DFT results

Within rev-vdW-DF2, an antiparallel SnS2 bilayer at the midpoint of the sliding path from AbC AcB to AbC BaC (anions in capital letters, lowest plane first, gate-doped equally from both sides, carrier distribution at 300 K, atoms not allowed to move) (remark: not checked against measurements) is found to have an electronic free energy relative to AbC AcB stacking with 3×10¹³ electrons per cm² of 17.22 meV per unit cell.